DFT results

SrMg2N2 (P-3m1, #164) by r²SCANh, of the electrons alone, at long wavelengths -> birefringence magnitude 0.078, index of refraction 2.254